Computed values

With PBEsol+SOC, we obtain for Y2PdMn3Ga4 (P-4m2) an average DOS within approximately ±0.2 eV of the Fermi level of 0.732 states/eV per atom, a maximum site-projected spin moment of 3.415 μ_B and a maximum absolute m<sub>orb</sub> over all atomic sites of 0.014 μ_B. Calculations on Zr<sub>2</sub>IrAu (Pmc2<sub>1</sub>) with r2SCAN yield an average DOS within approximately ±0.2 eV of the Fermi level of 0.572 states/eV per atom. Calculations on Mn4N (Pm-3m) (+3% biaxial strain in the (110) plane) with MS1 yield an average DOS within approximately ±0.2 eV of the Fermi level of 0.892 states/eV per atom, a spin polarisation of the electronic states near the Fermi level of 36.10 % and a maximum site-projected spin moment of 3.039 μ_B. Measurements on unstrained Mn4N (antiperovskite, Pm-3m) find an ordered moment of 3.53 μB (powder, for Mn, 300 K, corner site Mn(I), neutron diffraction). Calculations on NiCo<sub>6</sub>Ge (P-6m2) (+1.5% biaxial strain in the (0001) plane) with r2SCAN yield an average DOS within approximately ±0.2 eV of the Fermi level of 0.778 states/eV per atom, a spin polarisation of the electronic states near the Fermi level of -60.26 %, a maximum site-projected spin moment of 1.834 μ_B, an energy relative to the unstrained structure of 6.084 meV/atom and an average in-plane normal stress (+ tensile, − compressive) of 5.911 GPa. With MS-PBEl, we obtain for InAl<sub>3</sub>N<sub>3</sub>Sb (Cm) an average DOS within approximately ±0.2 eV of the Fermi level of 0.198 states/eV per atom. With r2SCAN+D3(BJ), we obtain for ZnY<sub>2</sub>Cu<sub>2</sub> (P4/mbm) (remark: doubtful) an average DOS within approximately ±0.2 eV of the Fermi level of 0.753 states/eV per atom. Calculations on TaS2 (R-3m) (+2% uniaxial strain along [0001], other dimensions held) with r2SCAN+D3(BJ) yield an average DOS within approximately ±0.2 eV of the Fermi level of 0.504 states/eV per atom, an energy relative to the unstrained structure of 1.029 meV/atom and a stress along the uniaxial loading direction (positive for tension) of 0.907 GPa. With AM05, we obtain for Pt<sub>7</sub>In<sub>3</sub> (C2/m) (+0.8% uniaxial strain along [010]) an average DOS within approximately ±0.2 eV of the Fermi level of 0.557 states/eV per atom. With TM, we obtain for SrZnIn<sub>3</sub> (I4mm) an average DOS within approximately ±0.2 eV of the Fermi level of 0.267 states/eV per atom. Calculations on Hf<sub>2</sub>Ti<sub>2</sub>NbN<sub>5</sub> (R-3m) (+2.4% biaxial strain in the (0001) plane, other dimensions held) with HSE06 yield an average DOS within approximately ±0.2 eV of the Fermi level of 0.268 states/eV per atom, an energy relative to the unstrained structure of 23.13 meV/atom and an average in-plane normal stress (+ tensile, − compressive) of 13.87 GPa. Calculations on CrMo<sub>2</sub>C<sub>2</sub> (R-3m) with r2SCAN+rVV10 yield an average DOS within approximately ±0.2 eV of the Fermi level of 0.493 states/eV per atom, a spin polarisation of the electronic states near the Fermi level of -6.95 % and a maximum site-projected spin moment of 2.093 μ_B. Calculations on TaNbWRu<sub>3</sub> (P4mm) with TM yield an average DOS within approximately ±0.2 eV of the Fermi level of 0.967 states/eV per atom. With PBEsol, we obtain for Au<sub>7</sub>Cu (Fmmm) an average DOS within approximately ±0.2 eV of the Fermi level of 0.278 states/eV per atom, a G<sub>VRH</sub> of 23.81 GPa, a VRH Young's modulus of 68.30 GPa, a VRH Poisson's ratio of 0.434, a speed of sound (longitudinal, polycrystalline) of 3.348 km/s and an aggregate shear-wave velocity V<sub>S</sub> of 1.142 km/s. Calculations on In4NPSb2 (R3m) (-1.5% biaxial strain in the (0001) plane) with r2SCAN yield an average DOS within approximately ±0.2 eV of the Fermi level of 0.152 states/eV per atom, an energy relative to the unstrained structure of 4.083 meV/atom and an average in-plane normal stress (+ tensile, − compressive) of -1.496 GPa. With PBEsol, we obtain for MnAl2Ge (Cmcm) (+3% biaxial strain in the (010) plane) an average DOS within approximately ±0.2 eV of the Fermi level of 0.463 states/eV per atom, a maximum site-projected spin moment of 0.000 μ_B, an energy relative to the unstrained structure of 2.600 meV/atom and an average in-plane normal stress (+ tensile, − compressive) of 0.447 GPa. Calculations on Ba<sub>2</sub>Au<sub>4</sub>Zn<sub>3</sub>Ga (P-4m2) (+4.5% biaxial strain in the (001) plane, other dimensions held) with PBEsol yield an average DOS within approximately ±0.2 eV of the Fermi level of 0.426 states/eV per atom and an average in-plane normal stress (+ tensile, − compressive) of 4.983 GPa. With r2SCAN-L, we obtain for Mg<sub>4</sub>CuGa (I422) an average DOS within approximately ±0.2 eV of the Fermi level of 0.367 states/eV per atom. Calculations on AuPTe (Cm) with MGGAC yield an average DOS within approximately ±0.2 eV of the Fermi level of 0.247 states/eV per atom and an avg. Fermi velocity v<sub>F</sub> of 6.788 10⁵ m/s. With PBEsol, we obtain for Sr<sub>2</sub>TiIrO<sub>6</sub> (C2/m) an average DOS within approximately ±0.2 eV of the Fermi level of 0.428 states/eV per atom. Calculations on Ru<sub>3</sub>Co (Imm2) with r2SCAN yield an average DOS within approximately ±0.2 eV of the Fermi level of 0.943 states/eV per atom, an avg. Fermi velocity v<sub>F</sub> of 4.219 10⁵ m/s, a spin polarisation of the electronic states near the Fermi level of -1.74 %, a G<sub>VRH</sub> of 161.6 GPa, a VRH Young's modulus of 409.9 GPa and a maximum site-projected spin moment of 1.464 μ_B. Calculations on Sc<sub>4</sub>Pt<sub>2</sub>PdNi (R-3m) (at 12 GPa) with SOGGA11 yield an average DOS within approximately ±0.2 eV of the Fermi level of 0.618 states/eV per atom. With r2SCAN, we obtain for SrLaZn<sub>2</sub>Si<sub>2</sub> (P-3m1) (+1.5% biaxial strain in the (0001) plane) an average DOS within approximately ±0.2 eV of the Fermi level of 0.372 states/eV per atom, an energy relative to the unstrained structure of 5.078 meV/atom and an average in-plane normal stress (+ tensile, − compressive) of 2.345 GPa. Calculations on Mo<sub>2</sub>Ru<sub>3</sub>IrCo<sub>2</sub> (Pmm2) with PBEsol yield an average DOS within approximately ±0.2 eV of the Fermi level of 0.787 states/eV per atom. With r2SCAN, we obtain for MnCo (Pm-3m) (+4.5% uniaxial strain along [001], other dimensions held) an average DOS within approximately ±0.2 eV of the Fermi level of 0.804 states/eV per atom, an avg. Fermi velocity v<sub>F</sub> of 3.417 10⁵ m/s, a spin polarisation of the electronic states near the Fermi level of 81.86 %, a maximum site-projected spin moment of 3.064 μ_B, an energy relative to the unstrained structure of 22.54 meV/atom and a stress along the uniaxial loading direction (positive for tension) of 11.91 GPa. Calculations on LaRu2GeSi (I4mm) with r2SCAN yield an average DOS within approximately ±0.2 eV of the Fermi level of 0.407 states/eV per atom. With PBEsol, we obtain for Ba2WCuO6 (I4/mmm) (+2% biaxial strain in the (001) plane, other dimensions held) an average DOS within approximately ±0.2 eV of the Fermi level of 0.200 states/eV per atom, a spin polarisation of the electronic states near the Fermi level of -44.17 %, a maximum site-projected spin moment of 0.568 μ_B, an energy relative to the unstrained structure of 10.21 meV/atom and an average in-plane normal stress (+ tensile, − compressive) of 6.016 GPa. With LDA, we obtain for TaW<sub>6</sub>Ru (P4/mmm) an average DOS within approximately ±0.2 eV of the Fermi level of 0.721 states/eV per atom. Calculations on Re<sub>4</sub>Fe<sub>2</sub>PtPd<sub>3</sub> (P4mm) with r2SCAN yield an average DOS within approximately ±0.2 eV of the Fermi level of 0.840 states/eV per atom, a spin polarisation of the electronic states near the Fermi level of 5.68 % and a maximum site-projected spin moment of 2.390 μ_B. Calculations on Hf<sub>4</sub>C<sub>3</sub>N (Cmmm) with PBEsol yield an average DOS within approximately ±0.2 eV of the Fermi level of 0.167 states/eV per atom, a G<sub>VRH</sub> of 207.0 GPa, a VRH Young's modulus of 492.8 GPa, a VRH Poisson's ratio of 0.190, a speed of sound (longitudinal, polycrystalline) of 6.399 km/s and an aggregate shear-wave velocity V<sub>S</sub> of 3.958 km/s. With AM05+SOC, we obtain for Sc3IrZn2 (P4/mmm) an average DOS within approximately ±0.2 eV of the Fermi level of 0.724 states/eV per atom. With LDA, we obtain for AgAu<sub>3</sub>Ge (C2/c) an average DOS within approximately ±0.2 eV of the Fermi level of 0.297 states/eV per atom. Calculations on YFeC<sub>2</sub> (P4/nmm) with rVV10 yield an average DOS within approximately ±0.2 eV of the Fermi level of 0.525 states/eV per atom, a spin polarisation of the electronic states near the Fermi level of -49.67 %, a G<sub>VRH</sub> of 84.18 GPa, a VRH Young's modulus of 216.5 GPa, a C<sub>11</sub> of 270.6 GPa and a C<sub>12</sub> of 147.0 GPa.